Calculated properties

Q: What does r²SCAN+rVV10 give for P(OEt)3 adsorbed on α-cristobalite SiO2(101) with 4.9 single silanols per nm² (intact molecule, surface coverage 0.61 nm^-2) (remark: this method missed its lab check)?
A: The adsorption energy (negative if bound) is -1.04 eV.

Q: What does r²SCAN+rVV10 give for trisilylamine adsorbed on fluorinated monoclinic HfO2(-111), with 18.3 F per nm² (intact molecule, surface coverage 0.76 nm^-2) (remark: not checked against measurements; the surface is metastable, as it has a lower form; a bond of the surface opens)?
A: The adsorption energy (negative if bound) is -0.68 eV.